Simulation summary

- orthorhombic Ce2O6Zr (Ccce, orthorhombic), ion: Cu, by: interstitial, directions: 1: a search for hops corrected in HSE06 (with a learned potential, which alone relaxed some or all structures) (remark: here with no correction for the supercell's size) HSE06 migration barrier of interstitial Cu along the lowest-energy path 1.37 eV
- monoclinic Bi29In31O (Cm, monoclinic): r²SCAN formation energy per atom -0.06 eV per atom
- rhombohedral C3Ga2N6 (R-3c, rhombohedral): HSE06 formation energy per atom 0.02 eV per atom
- Ba2SrUO6 (Fm-3m), temperature: 2400: PET-OMat, by classical dynamics at 300 K α_L(300 K) from MD with a universal MLIP 12.4 10⁻⁶/K